Simulation summary

formula	space group	method	result
Bi₂SbAsSe₂Te₄	Pm	HSE06+D3(BJ)	reciprocal of the direction-averaged inverse hole effective mass 0.112 m0; energy of mixing ΔE_mix (reference states: BiSbSeTe₂ and BiAsSeTe₂, both in space group P2/m) -0.432 meV atom⁻¹
TaV₂Ru	F4̄3m	HSE06	calculated band-gap energy 0.00 eV